Na2RhP2 in P4/mbm by DFT (r2SCAN) -> interband ε_2 at 3 eV 6.3, interband ε_2 at 5 eV 6.9
monoclinic intermetallic Hf2ZrAu6 in C2/m by DFT (r2SCAN) -> interband ε_2 at 0.5 eV 51, interband ε_2 at 0.75 eV 35, interband ε_2 at 1 eV 25, interband ε_2 at 1.25 eV 21, interband ε_2 at 1.5 eV 19, interband ε_2 at 2 eV 18
orthorhombic intermetallic MgIrIn in Pmmm by DFT (r2SCAN) -> interband ε_2 at 0.5 eV 2.5, interband ε_2 at 0.75 eV 0.85, interband ε_2 at 1 eV 1.2, interband ε_2 at 1.25 eV 2.5, interband ε_2 at 1.5 eV 3.3, interband ε_2 at 2 eV 4.4
orthorhombic intermetallic RhPd5In2 in Pbam by DFT (r2SCAN) -> interband ε_2 at 3 eV 11, interband ε_2 at 5 eV 5.6
tetragonal intermetallic NbNiPt5 in P4/mmm by DFT (r2SCAN) -> interband ε_2 at 0.5 eV 39, interband ε_2 at 0.75 eV 29, interband ε_2 at 1 eV 34, interband ε_2 at 1.25 eV 36, interband ε_2 at 1.5 eV 28, interband ε_2 at 2 eV 30
cubic intermetallic TiVMnFe in F-43m by DFT (r2SCAN) -> interband ε_2 at 0.5 eV 63, interband ε_2 at 0.75 eV 45, interband ε_2 at 1 eV 31, interband ε_2 at 1.25 eV 26, interband ε_2 at 1.5 eV 23, interband ε_2 at 2 eV 20
tetragonal barium copper oxide Ba2CuO4 in I4/mmm by DFT (r2SCAN) -> interband ε_2 at 0.5 eV 9.1, interband ε_2 at 0.75 eV 3.4, interband ε_2 at 1 eV 3.9, interband ε_2 at 1.25 eV 7.0, interband ε_2 at 1.5 eV 7.0, interband ε_2 at 2 eV 6.3
trigonal yttrium bismuth arsenide Y3Bi2As in P-3m1 by r2SCAN+rVV10 -> interband ε_2 at 0.5 eV 5.1, interband ε_2 at 0.75 eV 5.3, interband ε_2 at 1 eV 10, interband ε_2 at 1.25 eV 13, interband ε_2 at 1.5 eV 11, interband ε_2 at 2 eV 13
tetragonal intermetallic Pt12CuIn3 in P4/mmm by DFT (r2SCAN) -> interband ε_2 at 3 eV 13, interband ε_2 at 5 eV 5.8
ScAgGa in Imm2 by DFT (r2SCAN) -> interband ε_2 at 3 eV 11, interband ε_2 at 5 eV 7.5
Ir3PtB3 in R-3 by DFT (r2SCAN) -> interband ε_2 at 3 eV 12, interband ε_2 at 5 eV 10
ScRhAgIn in F-43m by DFT (r2SCAN) -> interband ε_2 at 3 eV 11, interband ε_2 at 5 eV 6.3
tetragonal intermetallic Nb4VW5 in P4/mmm by DFT (r2SCAN) -> interband ε_2 at 3 eV 20, interband ε_2 at 5 eV 25
LaNi2P2 in I4/mmm by DFT (r2SCAN) -> interband ε_2 at 0.5 eV 78, interband ε_2 at 0.75 eV 44, interband ε_2 at 1 eV 30, interband ε_2 at 1.25 eV 15, interband ε_2 at 1.5 eV 11, interband ε_2 at 2 eV 8.9
Nb3WMn4 in Pmmm by DFT (r2SCAN) -> interband ε_2 at 0.5 eV 17, interband ε_2 at 0.75 eV 17, interband ε_2 at 1 eV 23, interband ε_2 at 1.25 eV 28, interband ε_2 at 1.5 eV 36, interband ε_2 at 2 eV 48
orthorhombic As1 B1 Rh3 Sr1 in Cmcm by DFT (r2SCAN) -> interband ε_2 at 0.5 eV 21, interband ε_2 at 0.75 eV 26, interband ε_2 at 1 eV 29, interband ε_2 at 1.25 eV 28, interband ε_2 at 1.5 eV 22, interband ε_2 at 2 eV 19